Ga2 Sn1 Y5 (Fmmm), neutral V_Ga defect, 32-atom cell, chemical potentials of the pure elements / SevenNet-0 (machine-learned potential) / E_form 1.77 eV